Simulation summary

## AlInP2 (space group No. 115), substitutional Sr on the Al site (Sr_Al)
DD-RSH-CAM results
Sr–P nearest-neighbour bond length for charge 0: 2.81 Å
off-centre displacement of the Sr atom at charge 0: 0.50 Å
Sr–P nearest-neighbour bond length for charge -1: 2.81 Å
off-centre displacement of the Sr atom at charge -1: 0.05 Å